Task: estimate the r2SCAN result for substitutional Ta on the vanadium site (Ta_V) in AgVO3 in No. 15 (site fraction 1/8).
Answer: substitutional energy -0.95 eV

Task: estimate the PBEsol result for Co3IrPt4Si4 in No. 121.
Answer: mean density of states in a window of roughly ±0.4 eV centred on E_F 0.790 states/eV per atom and mixing enthalpy with respect to P4/nmm CoPtSi and P4/nmm IrPtSi 4.079 meV atom⁻¹

Task: estimate the r2SCAN result for the Au5Cu2 (001) surface in No. 15 (10.8-Å-thick slab) (remark: doubtful: the cells may differ in a second way, such as a distortion that only some of them made, so their differences needn't come from the stated change).
Answer: mean density of states in a window of roughly ±0.2 eV centred on E_F 0.265 states/eV per atom

Task: estimate the r2SCAN+rVV10+SOC result for the RbInP (010) surface in No. 12 (10.4-Å-thick slab).
Answer: specific surface energy 0.63 J/m2

Task: estimate the MACE-MPA-0+D3(BJ) (machine-learned potential) result for RbScTe2 in P63/mmc.
Answer: G_H 20.26 GPa, modulus of elasticity (Hill average) 50.50 GPa, c11 57.07 GPa, c12 19.79 GPa, c13 20.21 GPa and c33 64.61 GPa

Q: What does LDA give for a two-dimensional structure of MnS2 in No. 186 (2L)?
A: The net spin moment is 0.88 Bohr magnetons per atom.

Task: estimate the r2SCAN+SOC result for Rb2PtTe2 in No. 71.
Answer: formation enthalpy -0.94 eV per atom

Task: estimate the PET-OMAD-S (machine-learned potential) result for La2Pd2SiAs in No. 187.
Answer: lowest optical phonon frequency at Γ (imaginary shown as negative) -37.06 cm^-1